Experiment gives SnS (orthorhombic layer, Pnma) a Debye temperature of 300 K (calorimetric, three-dimensional Debye fit over narrow temperature range). With vdW-DF-cx, we obtain for SnS (space group P-6m2) a Debye temperature (elastic) of 207.7 K.